DFT results

Task: estimate the r²SCAN result for beta-beryllium monoxide.
Answer: lattice thermal conductivity in its best direction at 300 K by the Boltzmann equation in r2SCAN 299.85 W/(m K)

Task: estimate the r²SCAN result for BaAgScTe$_{3}$ (Pnma, orthorhombic) (temperature: 300).
Answer: lattice thermal conductivity along c at 300 K by the Boltzmann equation in r2SCAN 0.79 W/(m K)

Task: estimate the PBE0 result for Lu$_{6}$HfO$_{11}$ (Cmc2$_{1}$, orthorhombic).
Answer: energy of formation -3.6 eV/atom

Q: What does r2SCAN+U give for CoFe3Rh8O16 (P-4m2)?
A: The bulk modulus is 197 GPa.

Q: What does HSE06 give for Ag2PdPtS4 (P2/m)?
A: The computed band gap is 0.6 eV.

Task: estimate the PBEsol result for the (0001) facet of DyNbB$_{4}$ (P6/mmm, hexagonal).
Answer: work function 3.2 eV

Q: What does rev-vdW-DF2 give for LiGe$_{2}$As$_{2}$ (R-3m, rhombohedral)?
A: The density is 4.95 g/cm³, the energy above competing phases is 36 meV/atom and the states at Fermi level is 0.33 per eV per atom.

Q: What does r²SCAN give for Cd$_{2}$PI (P2$_{1}$2$_{1}$2$_{1}$, orthorhombic)?
A: The energy of formation is -0.4 eV/atom.

Task: estimate the r2SCAN, harmonic result for ScTi$_{2}$Ru$_{3}$ (P4/mmm, tetragonal).
Answer: lowest optical phonon at Γ (negative if imaginary) by r2SCAN 106 cm⁻¹, highest phonon at Γ without the LO shift by r2SCAN 357 cm⁻¹, lowest phonon among the waves that double the cell (negative if imaginary) by r2SCAN 53 cm⁻¹, most imaginary phonon (negative, or 0 if there is none) by r2SCAN 0 cm⁻¹, top of the phonon spectrum by r2SCAN 367 cm⁻¹ and mean phonon frequency by r2SCAN 208 cm⁻¹

Q: What does r²SCAN give for the (001) surface of Zr6RuOs2 (I4/mcm)?
A: The work function is 3.8 eV.

Q: What does r2SCAN+U give for Nd$_{7}$Mo$_{7}$O$_{30}$ (R-3, rhombohedral) (remark: 4f levels left out)?
A: The computed least direct gap is 1.05 eV.

Task: estimate the the Boltzmann equation for a metal (r2SCAN, scaled by Ziman's formula, with PBEsol's spin-orbit correction) result for Fe4Co3IrAl5Si3 (R3m) (spin-orbit: if heavy).
Answer: phonon-limited resistivity at 77 K by Ziman's formula in r2SCAN, with any correction for spin-orbit coupling 0.22 μΩ cm

Experimentally, Al2O3 (C2/m) has a band gap of 7.4 eV (θ).
Q: What does r²SCAN give for aluminum(III) oxide (C2/m, monoclinic)?
A: The computed band gap is 5.4 eV.

Task: estimate the r²SCAN result for ordered MgHf$_{0.5}$Zr$_{1.5}$N$_{3}$ (P-1, triclinic).
Answer: density 7.05 g/cm³, energy above competing phases 18 meV/atom, cohesive energy 6.38 eV/atom and states at Fermi level 0.15 per eV per atom

Task: estimate the HSE06 result for HfSnO4 (P21/c).
Answer: computed band gap 4.4 eV

Task: estimate the r2SCAN+rVV10 result for Cs$_{2}$MnAl(CN)$_{6}$ (Fm-3m, cubic).
Answer: bulk modulus 87 GPa